compound; case; functional; remark; result
clean Ru(0001); C atom (bonded to 3 H and C, and to Ru of the surface) of intact adsorbed W(NtBu)2(NMe2)2, coverage 0.63 per nm²; r2SCAN on r2SCAN+rVV10 geometries; "partly dissociated, with a bond stretched by over 18%; at best metastable, as a reacted form is lower"; "C Bader charge (ground state) -0.10 e; atoms-in-molecules (AIM) charge on C with the core vacancy present and its charge counted -1.12 e; adsorbate Bader electron gain in the core-hole state (overstates charge transfer) 0.56"
hydroxylated monoclinic ZrO2(-111), with 4.5 bridging OH per nm²; "C atom (in C6H16HfN2; bonded to 2 H, N and C; one of 2 alike) of the adsorbed product of the step O-H* + O-Hf(NEtMe)3* → (O)2Hf(NEtMe)2* + HNEtMe (earlier: Hf(NEtMe)4 binds at O-H and loses NEtMe as HNEtMe), coverage 0.75 per nm²"; r2SCAN on r2SCAN+rVV10 geometries; the product may have lower forms; "C Bader charge (ground state) 0.43 e; atoms-in-molecules (AIM) charge on C with the core vacancy present and its charge counted -0.74 e; adsorbate Bader electron gain in the core-hole state (overstates charge transfer) 0.15; initial-state C 1s CLS range over like atoms (max − min) 0.23 eV"